{"compound": "quaternary Heusler MnFeCoSi", "method": "r2SCAN", "unscreened plasma energy of free electrons [eV]": 5.70, "lowest plasmon [eV]": 19.77, "sunlight absorbed by an opaque piece [%]": 41, "daylight through a 10 nm film [%]": 20, "mean interband ε2 from 800 to 2500 nm": 18}
{"compound": "Cu₅Al₂Si", "space_group": "Pbam", "method": "r2SCAN", "unscreened plasma energy of free electrons [eV]": 6.18, "least unscreened plasma energy over polarisations [eV]": 5.77, "lowest plasmon [eV]": 17.74, "plasmonic quality −ε1/ε2 at 633 nm": 0.55, "sunlight absorbed by an opaque piece [%]": 29, "daylight through a 10 nm film [%]": 19}
{"compound": "La6Ge2Si", "space_group": "Immm", "method": "r2SCAN", "unscreened plasma energy of free electrons [eV]": 1.39, "least unscreened plasma energy over polarisations [eV]": 1.21, "lowest plasmon [eV]": 12.43, "plasmonic quality −ε1/ε2 at 633 nm": 0.11, "sunlight absorbed by an opaque piece [%]": 43, "daylight through a 10 nm film [%]": 24}
{"compound": "Sc₆SnTe₅", "space_group": "C2/m", "method": "r2SCAN+rVV10", "unscreened plasma energy of free electrons [eV]": 3.85, "least unscreened plasma energy over polarisations [eV]": 3.56, "lowest plasmon [eV]": 16.42, "sunlight absorbed by an opaque piece [%]": 58, "daylight through a 10 nm film [%]": 44, "width of hyperbolic range [eV]": 0.00}
{"compound": "La₂CuAu₄Al₃", "space_group": "P4̄m2", "method": "r2SCAN", "unscreened plasma energy of free electrons [eV]": 4.20, "least unscreened plasma energy over polarisations [eV]": 2.93, "lowest plasmon [eV]": 11.63, "plasmonic quality −ε1/ε2 at 633 nm": 0.35, "sunlight absorbed by an opaque piece [%]": 36, "daylight through a 10 nm film [%]": 31}
{"compound": "Ru₂HfGa", "space_group": "P4/mmm", "method": "r2SCAN", "unscreened plasma energy of free electrons [eV]": 4.88, "least unscreened plasma energy over polarisations [eV]": 4.54, "lowest plasmon [eV]": 16.71, "sunlight absorbed by an opaque piece [%]": 50, "daylight through a 10 nm film [%]": 21, "width of hyperbolic range [eV]": 0.00}
{"compound": "LaPt₃Au₉", "space_group": "C2/m", "method": "r2SCAN", "unscreened plasma energy of free electrons [eV]": 4.08, "least unscreened plasma energy over polarisations [eV]": 3.36, "plasmonic quality −ε1/ε2 at 633 nm": 0.10, "sunlight absorbed by an opaque piece [%]": 40, "daylight through a 10 nm film [%]": 23, "width of hyperbolic range [eV]": 0.00}
{"compound": "IrPdSi", "space_group": "Pnma", "method": "r2SCAN", "unscreened plasma energy of free electrons [eV]": 3.93, "least unscreened plasma energy over polarisations [eV]": 2.80, "lowest plasmon [eV]": 22.53, "sunlight absorbed by an opaque piece [%]": 44, "daylight through a 10 nm film [%]": 25, "width of hyperbolic range [eV]": 0.00}
{"compound": "YAgIn2", "space_group": "P4/mmm", "method": "r2SCAN", "unscreened plasma energy of free electrons [eV]": 5.79, "least unscreened plasma energy over polarisations [eV]": 5.20, "lowest plasmon [eV]": 11.94, "plasmonic quality −ε1/ε2 at 633 nm": 0.22, "sunlight absorbed by an opaque piece [%]": 36, "daylight through a 10 nm film [%]": 21}
{"compound": "Sr₃Ag₂In₇", "space_group": "R3̄m", "method": "r2SCAN", "unscreened plasma energy of free electrons [eV]": 5.04, "least unscreened plasma energy over polarisations [eV]": 4.05, "lowest plasmon [eV]": 10.53, "plasmonic quality −ε1/ε2 at 633 nm": 0.72, "sunlight absorbed by an opaque piece [%]": 30, "daylight through a 10 nm film [%]": 27}
{"compound": "Ag₁₂ZnSn₃", "space_group": "P4/mmm", "method": "r2SCAN", "unscreened plasma energy of free electrons [eV]": 7.05, "least unscreened plasma energy over polarisations [eV]": 6.54, "plasmonic quality −ε1/ε2 at 633 nm": 2.7, "sunlight absorbed by an opaque piece [%]": 19, "daylight through a 10 nm film [%]": 41, "width of hyperbolic range [eV]": 0.00}
{"compound": "Nb₃CS₃", "space_group": "P2₁/m", "method": "r2SCAN", "unscreened plasma energy of free electrons [eV]": 2.71, "least unscreened plasma energy over polarisations [eV]": 1.07, "lowest plasmon [eV]": 21.96, "sunlight absorbed by an opaque piece [%]": 51, "daylight through a 10 nm film [%]": 29, "width of hyperbolic range [eV]": 0.37}